Computed values

When Hf5ZrO2 (space group C2) is calculated with r2SCAN meta-GGA, the mean atomic volume is 17.2 Å3/atom.
When the point defect H_i^0 in Ca2RhPt3 (space group R-3m) (vs. pure elements, 24 atoms/cell) is calculated with PET-MAD-S 1.6 (machine-learned potential), the ΔEf is 0.03 eV.